{"formula": "cubic ordered In0.25Al0.75As", "sg": "#215", "case": "ruthenium dopant on an aluminum site, chemically ordered alloy", "xc": "G0W0@r2SCAN + r2SCAN relaxation energies", "remark": "less sure for a partly filled d or f shell; not converged with the cell's size; not checked against measurements", "transition level above valence band (+1/0) [eV]": 0.94}
{"formula": "orthorhombic Si2CN4", "sg": "#41", "case": "vanadium dopant on a carbon site", "xc": "DD-RSH-CAM", "remark": "less sure for a partly filled d or f shell; a charge may not be stable; this method missed its lab check", "transition level above valence band (0/-1) [eV]": 4.88, "transition level below conduction band (0/-1) [eV]": 2.57, "transition level above valence band (-1/-2) [eV]": 4.95, "transition level below conduction band (-1/-2) [eV]": 2.51}
{"formula": "4H-SiC", "case": "carbon antisite on the silicon site next to a chlorine dopant on a carbon site, hk pair with h on the C sublattice and k on the Si sublattice, net magnetic moment 1 μB when the charge is 0 and 0 μB when it is -1", "xc": "HISS", "remark": "the same atoms are lower as another defect; depends on the cell's size; this method missed its lab check", "transition level above valence band (0/-1) [eV]": 3.32, "transition level below conduction band (0/-1) [eV]": 0.36}
{"formula": "B-Nb2O5", "sg": "#15", "case": "nitrogen interstitial", "xc": "G0W0@r2SCAN + r2SCAN relaxation energies", "remark": "a lower state may be missing; the host's gap is unsure; not converged with the cell's size; not checked against measurements", "transition level above valence band (0/-1) [eV]": 2.87}
{"formula": "cubic In2O3", "case": "nitrogen dopant on an oxygen site next to a missing indium atom, 6-fold O-coordinated In site, mean distance 2.19 Å, total magnetic moment 1 μB for q = +1 and 2 μB for q = 0, metastable configuration for q = +1", "xc": "hybrid DFT (HSE06)", "remark": "one charge is never the lowest (negative U)", "transition level above valence band (+1/0) [eV]": 1.84, "transition level below conduction band (+1/0) [eV]": 0.77}
{"formula": "tetragonal ordered Ga0.5Al0.5Sb", "sg": "#115", "case": "niobium dopant on a gallium site, chemically ordered alloy", "xc": "r2SCAN+rVV10 with HSE06 band edges", "remark": "spin-orbit coupling matters here, and is left out; less sure for a partly filled d or f shell; a charge may not be stable", "transition level above valence band (+1/0) [eV]": 0.08, "transition level below conduction band (+1/0) [eV]": 1.01}
{"formula": "N-site Ru substitutional in a freestanding hexagonal BN sheet", "xc": "r2SCAN+rVV10 with spin–orbit coupling", "remark": "such values missed their lab check", "transition level above valence band (+1/0) [eV]": 0.30, "transition level relative to the vacuum level (+1/0) [eV]": -5.74, "transition level above valence band (0/-1) [eV]": 3.21, "transition level relative to the vacuum level (0/-1) [eV]": -2.83}
{"formula": "cubic C", "sg": "#227", "case": "selenium at a substitutional site, net spin moment: 1 μB for charge -1, 0 μB for charge -2, metastable defect configuration for charge -1", "xc": "hybrid DFT (HSE06)", "transition level above valence band (-1/-2) [eV]": 4.99, "transition level below conduction band (-1/-2) [eV]": 0.31}
{"formula": "zinc blende ZnS", "sg": "#216", "case": "phosphorus dopant on a sulfur site, total magnetic moment 0 μB for q = +1 and 1 μB for q = 0", "xc": "hybrid DFT (HSE06)", "transition level above valence band (+1/0) [eV]": 0.52, "transition level below conduction band (+1/0) [eV]": 2.85}
{"formula": "zinc-blende CdTe", "sg": "F-43m", "case": "W on Cd's site, in its lowest form at each charge", "xc": "DFT (r2SCAN)", "remark": "not checked against measurements", "transition level above valence band (+1/0) [eV]": 1.12, "pressure coefficient of the transition level's height above the valence band (+1/0) [meV/GPa]": -22, "pressure coefficient of the transition level's depth below the conduction band (+1/0) [meV/GPa]": 102}
{"formula": "rutile GeO2", "case": "palladium dopant on a germanium site, most stable geometry for each charge state", "xc": "hybrid DFT (HSE06)", "remark": "not checked against measurements", "transition level above valence band (0/-1) [eV]": 2.93, "pressure coefficient of the transition level's height above the valence band (0/-1) [meV/GPa]": 36, "pressure coefficient of the transition level's depth below the conduction band (0/-1) [meV/GPa]": 17}
{"formula": "wurtzite AlN", "case": "magnesium dopant on an aluminum site next to a titanium dopant on an aluminum site, most stable geometry for each charge state", "xc": "HSEsol", "remark": "not checked against measurements", "transition level above valence band (+1/0) [eV]": 0.17, "pressure coefficient of the transition level's height above the valence band (+1/0) [meV/GPa]": -4, "pressure coefficient of the transition level's depth below the conduction band (+1/0) [meV/GPa]": 47}
{"formula": "diamond-cubic Ge", "sg": "#227", "case": "sulfur at a substitutional site next to tin at a substitutional site, total magnetic moment 0 μB for q = +2 and 1 μB for q = +1", "xc": "DFT (r2SCAN)", "remark": "depends on the cell's size; this method missed its lab check", "transition level above valence band (+2/+1) [eV]": 0.07, "transition level below conduction band (+2/+1) [eV]": 0.37}
{"formula": "cubic MgO", "sg": "#225", "case": "rhenium dopant on a magnesium site, total magnetic moment 2 μB for q = +3 and 3 μB for q = +2", "xc": "hybrid DFT (HSE06)", "transition level above valence band (+3/+2) [eV]": 1.08, "transition level below conduction band (+3/+2) [eV]": 5.46}
{"formula": "N_O defect in a-Ga-Zn-O (Ga/Zn = 1/2)", "case": "averaged across sites", "xc": "hybrid DFT (HSE06)", "remark": "a learned potential made the glass; not checked against measurements, and a related check on crystals missed", "transition level above valence band (+1/-1) [eV]": 1.51}
{"formula": "zinc blende GaAs", "case": "nitrogen dopant on an arsenic site next to a hydrogen interstitial, net spin moment: 1 μB for charge 0, 0 μB for charge -1, metastable defect configuration for charge 0", "xc": "HISS", "remark": "this method missed its lab check", "transition level above valence band (0/-1) [eV]": 1.00, "transition level below conduction band (0/-1) [eV]": 0.72}